Computed values

| crystal | space group | system | method | remark | result | measured |
|---|---|---|---|---|---|---|
| GeNaP | P6$_{3}$mc, hexagonal | - | HLE16 | - | directionally averaged hole effective mass (harmonic mean) 0.593 m_e | - |
| Na2SrBe2F8 | R-3m | - | GGA-PBEsol | doubtful | directionally averaged hole effective mass (harmonic mean) 4.392 m_e | - |
| p-chloranil (C$_{6}$Cl$_{4}$O$_{2}$) | - | - | r2SCAN+D3(BJ) | doubtful | directionally averaged hole effective mass (harmonic mean) 2.656 m_e | - |
| YInTi2O7 | Imma | - | r2SCAN+rVV10 | doubtful | directionally averaged hole effective mass (harmonic mean) 1.008 m_e | - |
| AlBIn$_{2}$N$_{4}$ | Pm, monoclinic | - | LDA | - | directionally averaged hole effective mass (harmonic mean) 0.392 m_e | - |
| AgBi$_{3}$O$_{6}$ | P2/m, monoclinic | lattice parameters set to CuBi$_{3}$O$_{6}$ values | PBEsol+U | - | directionally averaged hole effective mass (harmonic mean) 2.932 m_e | - |
| Al$_{3}$In$_{4}$Sb$_{7}$ | R3m, rhombohedral | 29% unlike-species pairs, R3m ordering | HLE16 | doubtful: the gap is so narrow that the bands may be inverted | directionally averaged hole effective mass (harmonic mean) 0.065 m_e | - |
| CsS$_{2}$Sc | R$\bar{3}$m, rhombohedral | - | AK13 | - | directionally averaged hole effective mass (harmonic mean) 0.867 m_e | - |
| N$_{8}$Pb$_{3}$Si$_{3}$ | P$\bar{6}$, hexagonal | - | r²SCAN | doubtful | directionally averaged hole effective mass (harmonic mean) 1.489 m_e | - |
| Ge$_{3}$O$_{8}$Sn$_{5}$ | I4mm, tetragonal | lattice parameters set to Pb$_{5}$Ge$_{3}$O$_{8}$ values | GGA-PBEsol | - | directionally averaged hole effective mass (harmonic mean) 1.188 m_e; median of the optical transition energies 4.351 eV | - |
| 21R-CSi | R3m, rhombohedral | at 8 GPa | revTPSS | - | directionally averaged hole effective mass (harmonic mean) 0.638 m_e | CSi (6H, P63mc): hole mass = 1 m_e (p-type, Hall measurements) |
| Sr2Bi2O7 | C2/m | on the lattice of Sr2V2O7 | r²SCAN | - | directionally averaged hole effective mass (harmonic mean) 0.708 m_e | - |
| Cu$_{2}$H$_{3}$KO$_{10}$S$_{2}$ | C2/m, monoclinic | - | GGA-PBEsol | doubtful | directionally averaged hole effective mass (harmonic mean) 3.994 m_e | - |
| ScSiTe3 | P-31m | - | SCAN+rVV10 | - | directionally averaged hole effective mass (harmonic mean) 0.301 m_e | - |
| CaMg$_{2}$N$_{6}$Na$_{2}$Si$_{2}$Sr | C2, monoclinic | - | GGA-PBEsol | doubtful | directionally averaged hole effective mass (harmonic mean) 1.533 m_e | - |
| TeZn | P6$_{4}$22, hexagonal | at 8 GPa | GGA-PBEsol | - | directionally averaged hole effective mass (harmonic mean) 0.247 m_e | TeZn (phase not stated) at ambient pressure: hole mass = 0.6 m_e (directional geometric average mass) |